Simulation summary

## In$_{3}$TaZr$_{12}$ [P4/mmm, #123]
r2SCAN meta-GGA results
In 5p PDOS per atom integrated over occupied states: 2.5
occupied In 5p band centre relative to E$_{F}$: -2.32 eV

## Al$_{3}$FeV$_{12}$ [Pmmm, #47]
r2SCAN meta-GGA results
V 3d PDOS per atom integrated over occupied states: 4.0
occupied V 3d band centre relative to E$_{F}$: -1.50 eV
Fe 3d PDOS per atom integrated over occupied states: 6.8
occupied Fe 3d band centre relative to E$_{F}$: -2.35 eV
Al 3p PDOS per atom integrated over occupied states: 2.6
occupied Al 3p band centre relative to E$_{F}$: -2.66 eV